Simulation summary

r2SCAN meta-GGA run on AlMn3K2Ge4 [No. 129] finished: largest atomic magnetic moment = 3.94 μ_B, magnetic polarization J = 0.00 T, magnitude of the spin polarization at the Fermi level = 0.00 %, magnetic energy difference ΔE = E_other − E_FM (lowest-energy other order) = -67 meV per magnetic atom
r2SCAN+rVV10 run on LaY2P3 [P-3m1] finished: ρ = 4.66 g/cm3, E_hull (compound itself excluded from the hull) = 22 meV/atom, cohesive energy (E_coh) = 5.77 eV per atom, density of states at the Fermi level = 0.07 per eV per atom
r2SCAN+rVV10 run on BiTeS4 [No. 129] finished: enthalpy of formation = 0.1 eV per atom
r2SCAN meta-GGA run on Cu2Ti4Ba [No. 129] (remark: the magnetic order is undecided) finished: largest atomic magnetic moment = 0.10 μ_B, magnetic polarization J = 0.02 T, magnitude of the spin polarization at the Fermi level = 1 %
r2SCAN+rVV10 run on ScMgCl4 [No. 164] finished: enthalpy of formation = -2.2 eV per atom
r2SCAN+rVV10 run on Ga2SbAs [Pna21] finished: calculated VBM–CBM gap = 0.7 eV; vs experiment: GaAs0.5Sb0.5 (alloy, F-43m): band gap 0.81 eV
r2SCAN meta-GGA run on MgZr2Fe2 [P4/mbm] finished: atomic volume = 18 Å³/atom
r2SCAN meta-GGA run on CuPdC [No. 156] finished: net magnetization = 0.0 μB per atom
r2SCAN meta-GGA run on Al3CoCr4 [No. 123] finished: atomic volume = 13 Å³/atom
r2SCAN meta-GGA run on Au3YO3 [No. 5] finished: atomic volume = 15 Å³/atom
HSE06 hybrid DFT run on MoF6·H2O [No. 8] finished: calculated VBM–CBM gap = 4.8 eV
r2SCAN+rVV10 run on CrPt2O7 [No. 6] finished: atomic volume = 11 Å³/atom
GGA-PBEsol run on CrTi17O3 [No. 160] finished: atomic volume = 15 Å³/atom
r2SCAN meta-GGA run on ordered Ge0.25Si0.75 [No. 51] finished: net magnetization = 0.0 μB per atom
r2SCAN meta-GGA run on InMo2N3 [P63/mmc] finished: ρ = 8.17 g/cm3, E_hull (compound itself excluded from the hull) = 0 meV/atom, cohesive energy (E_coh) = 5.13 eV per atom, density of states at the Fermi level = 0.18 per eV per atom
r2SCAN meta-GGA run on Sc2Ba2Se5 [No. 12] finished: enthalpy of formation = -2.1 eV per atom
r2SCAN meta-GGA run on PdCo4Mn3 [No. 38] finished: ρ = 8.37 g/cm3, E_hull (compound itself excluded from the hull) = 100 meV/atom, cohesive energy (E_coh) = 4.24 eV per atom, density of states at the Fermi level = 0.33 per eV per atom
r2SCAN+rVV10 run on IrTeF7 [No. 2] finished: ρ = 5.55 g/cm3, E_hull (compound itself excluded from the hull) = 48 meV/atom, cohesive energy (E_coh) = 3.72 eV per atom
r2SCAN meta-GGA run on Zn3GaN3 [P2/m] finished: calculated lowest direct bandgap = 0.37 eV
r2SCAN meta-GGA run on PrZn3WN5 [P21] (remark: 4f moments left out) finished: net magnetization = 0.0 μB per atom
r2SCAN meta-GGA run on Ba3Ni3As4 [Cmcm] finished: enthalpy of formation = -0.9 eV per atom
HSE06 hybrid DFT run on Pb3Cu3P4O16 [No. 15] finished: calculated VBM–CBM gap = 3.7 eV
r2SCAN+rVV10 run on CuPdVP2 [No. 62] finished: atomic volume = 14 Å³/atom
r2SCAN+rVV10 run on Sn2NbSiS6 [R-3m] finished: ρ = 4.07 g/cm3, E_hull (compound itself excluded from the hull) = 174 meV/atom, cohesive energy (E_coh) = 4.34 eV per atom, density of states at the Fermi level = 0.24 per eV per atom